Task: estimate the HSE06 result for monoclinic Mn3 O16 P4 Ti1 (space group Pm, no. 6).
Answer: computed minimum direct band gap 1.61 eV

Q: What does HSE06 give for Ba2Be2UO6 (space group R-3m)?
A: The computed minimum direct band gap is 2.71 eV.

Q: What does HSE06 give for orthorhombic Ba3 Nb1 O1 P3 (space group Pnma, no. 62)?
A: The computed minimum direct band gap is 1.76 eV and the computed band gap including spin-orbit coupling is 1.72 eV.

Task: estimate the r2SCAN+U result for triclinic Mn1 Np1 O5 Sr1 (space group P-1, no. 2).
Answer: computed minimum direct band gap 1.30 eV and computed band gap including spin-orbit coupling 1.09 eV